Relaxed structures from a DFT study of the reaction Cu(Me-amd)* → Cu* + Me-amd* on Al-terminated θ-CuAl2(001) precovered with 6.2 C2H5 per nm²

They can include metastable forms and reference structures, such as a clean host or a free molecule. Learned potentials proposed many of the starting structures, and made any amorphous part.

A slab (Al64C18Cu24H45), relaxed in rev-vdW-DF2 with the first 48 atoms held:
151
Lattice="12.0884 0 0 0 12.0884 0 0 0 25" pbc="T T F"
Al 3.979 0.957 6
Al 10.023 0.957 6
Al 0.957 2.065 6
Al 7.001 2.065 6
Al 5.088 3.979 6
Al 11.132 3.979 6
Al 2.065 5.088 6
Al 8.11 5.088 6
Al 3.979 7.001 6
Al 10.023 7.001 6
Al 0.957 8.11 6
Al 7.001 8.11 6
Al 5.088 10.023 6
Al 11.132 10.023 6
Al 2.065 11.132 6
Al 8.11 11.132 6
Cu 0 0 7.218
Cu 6.044 0 7.218
Cu 3.022 3.022 7.218
Cu 9.066 3.022 7.218
Cu 0 6.044 7.218
Cu 6.044 6.044 7.218
Cu 3.022 9.066 7.218
Cu 9.066 9.066 7.218
Al 2.065 0.957 8.435
Al 8.11 0.957 8.435
Al 5.088 2.065 8.435
Al 11.132 2.065 8.435
Al 0.957 3.979 8.435
Al 7.001 3.979 8.435
Al 3.979 5.088 8.435
Al 10.023 5.088 8.435
Al 2.065 7.001 8.435
Al 8.11 7.001 8.435
Al 5.088 8.11 8.435
Al 11.132 8.11 8.435
Al 0.957 10.023 8.435
Al 7.001 10.023 8.435
Al 3.979 11.132 8.435
Al 10.023 11.132 8.435
Cu 0 0 9.653
Cu 6.044 0 9.653
Cu 3.022 3.022 9.653
Cu 9.066 3.022 9.653
Cu 0 6.044 9.653
Cu 6.044 6.044 9.653
Cu 3.022 9.066 9.653
Cu 9.066 9.066 9.653
Al 6.98 2.096 10.736
Al 9.948 6.934 10.736
Al 10.048 1 10.813
Al 5.087 4.003 10.819
Al 2.077 5.092 10.786
Al 3.991 7.036 10.833
Al 7.003 8.085 10.836
Al 5.079 10.003 10.78
Al 8.159 11.157 10.754
Al 3.964 0.954 10.89
Al 0.976 2.051 10.858
Al 11.172 3.929 10.859
Al 8.03 5.05 10.874
Al 0.961 8.101 10.852
Al 11.104 10.059 10.856
Al 2.086 11.175 10.884
Cu 9.029 3.017 12.097
Cu 0.027 5.989 12.128
Cu 9.045 9.073 12.111
Cu 6.039 12.066 12.068
Cu 12.036 0.075 12.194
Cu 3.013 3.002 12.19
Cu 6.066 6.113 12.211
Cu 3.019 9.032 12.189
Al 9.869 5.236 12.946
Al 8.158 0.761 12.968
Al 5.348 2.25 12.968
Al 3.85 5.316 12.978
Al 11.084 8.068 13
Al 6.893 9.84 12.962
Al 0.839 9.96 12.992
Al 4.393 10.7 13.384
Al 1.629 1.403 13.539
Al 7.206 4.179 13.54
Al 1.353 4.414 13.485
Al 10.604 1.682 13.559
Al 8.023 7.175 13.55
Al 1.798 7.282 13.613
Al 10.151 10.889 13.558
Al 4.873 7.859 13.684
H 3.873 0.479 14.961
H 9.267 2.848 15.189
H 10.826 3.636 15.179
C 4.236 11.546 15.175
H 1.536 11.655 15.168
C 10.344 2.65 15.323
H 6.334 0.001 15.436
C 1.361 0.636 15.394
H 0.26 0.703 15.465
C 1.337 4.107 15.472
C 8.215 7.415 15.55
H 3.327 3.216 15.649
C 7.103 4.201 15.557
H 0.309 7.026 15.648
C 1.314 7.475 15.571
H 10.405 7.476 15.611
C 10.191 10.634 15.56
H 0.815 3.17 15.694
C 4.906 8.124 15.694
H 0.69 9.572 15.709
H 5.717 2.529 15.841
H 3.325 4.975 15.805
H 6.342 4.972 15.757
H 8.071 8.48 15.786
H 5.906 8.579 15.79
H 4.206 8.962 15.841
H 10.426 9.583 15.788
H 3.437 11.057 15.751
H 0.734 4.905 15.935
H 9.737 5.874 15.94
H 8.034 10.449 15.854
H 8.042 4.573 15.995
H 11.033 11.223 15.964
C 5.51 11.636 16.008
H 8.631 0.004 16.056
H 7.415 2.084 16.06
C 2.753 4.067 16.051
H 1.976 6.787 16.118
H 7.401 6.873 16.052
C 9.563 6.952 16.1
C 6.685 2.893 16.227
C 8.883 11.035 16.238
C 1.315 8.842 16.251
H 2.326 9.266 16.322
H 5.845 10.647 16.347
H 3.052 1.08 16.749
H 5.299 6.194 16.688
C 1.96 0.974 16.762
C 10.578 2.158 16.751
C 4.719 7.117 16.828
H 5.362 0.17 16.909
H 10.178 1.149 16.917
H 11.639 2.138 17.026
H 3.67 6.822 16.954
H 1.555 1.909 17.168
H 2.754 3.972 17.151
H 9.662 7.146 17.183
H 6.573 3.008 17.32
H 0.912 8.79 17.278
H 8.91 10.886 17.333
H 1.72 0.178 17.488
H 10.077 2.828 17.472
H 5.043 7.554 17.789
